Simulation summary

monoclinic Mg2RhAlIn2 (space group C2/m, #12) by DFT-PBEsol (remark: doubtful: the cell and its end members may not have kept one structure) => energy relative to the composition-weighted average of Mg2RhAl3 and Mg2RhIn3 in their R-3m forms 16.78 meV atom⁻¹